Simulation summary

Mn5PdS8 (#216) by DFT-r2SCAN => magnetization M 0.64 μ_B/atom
Li2LaCu9 (R-3m) by DFT-r2SCAN => magnetization M 0.00 μ_B/atom
silicon monotelluride (#63) by optB86b-vdW => magnetization M 0.00 μ_B/atom
Ba5Bi3O (#62) by DFT-r2SCAN => magnetization M 0.00 μ_B/atom
LiIn5S8 (F-43m) by DFT-r2SCAN => magnetization M 0.00 μ_B/atom
NaSr9Fe5Mo5O30 (#82) by r2SCAN+U => magnetization M 0.42 μ_B/atom
NaBa8Zn7As8F8 (I-4m2) by r2SCANh => magnetization M 0.00 μ_B/atom
K2PtAs2 (#63) by r2SCANh => magnetization M 0.00 μ_B/atom
Ag8Cd15PdAl8O32 (C2) by DFT-r2SCAN (remark: the magnetic order is undecided) => magnetization M 0.03 μ_B/atom
PbBi6Te10 (#166) by r2SCAN+rVV10 => magnetization M 0.00 μ_B/atom
RuIn3Al8Sb12 (#1) by r2SCAN+rVV10 => magnetization M 0.00 μ_B/atom
ScCl (R-3m) by rev-vdW-DF2 (remark: the magnetic order is undecided) => magnetization M 0.37 μ_B/atom
Be2Si2AsP3 (#5) by HSEsol => magnetization M 0.00 μ_B/atom
PrRhCd2 (#63) by DFT-r2SCAN (remark: 4f moments left out) => magnetization M 0.00 μ_B/atom
Sc2OsSn (#123) by DFT-r2SCAN => magnetization M 0.00 μ_B/atom
Hf2ZrFe9 (#166) by DFT-r2SCAN => magnetization M 1.50 μ_B/atom
ZrSiTe4 (#36) by vdW-DF3-opt2 => magnetization M 0.00 μ_B/atom
Mg4ZnSe5 (#36) by DFT-r2SCAN => magnetization M 0.00 μ_B/atom
wurtzite mercury selenide by HSE06+D3 => magnetization M 0.00 μ_B/atom
CoAl6Pb2 (#189) by DFT-r2SCAN => magnetization M 0.00 μ_B/atom
FeCo4Ga (#156) by DFT-r2SCAN => magnetization M 1.64 μ_B/atom
BaSrNiWO6 (#216) by r2SCAN+U+rVV10 => magnetization M 0.00 μ_B/atom
chalcopyrite silver aluminum selenide (#122) by HSE06+D3 => magnetization M 0.00 μ_B/atom
La4Al2O (#139) by DFT-r2SCAN => magnetization M 0.00 μ_B/atom